When the reaction HCOOH* + Cl* → HCOO* + HCl* on Mo(321) is calculated with harmonic transition-state theory on optB88-vdW//rev-vdW-DF2 (remark: the same calculation in rev-vdW-DF2 missed its lab check on barriers), the log10 of the forward rate constant in site⁻¹ s⁻¹ at 200 °C and unit coverages is -1.3, the log10 of the forward rate constant in site⁻¹ s⁻¹ at 300 °C and unit coverages is 1.2, the log10 of the forward rate constant in site⁻¹ s⁻¹ at 400 °C and unit coverages is 3.0 and the log10 of the reverse reaction rate per site in s⁻¹ at unit coverages and 300 °C is 11.0.